Computed values

chromium trioxide (CrO3) [#40] by DFT (r2SCAN) => calculated smallest direct gap 2.152 eV [measured: optical gap 2.0 eV]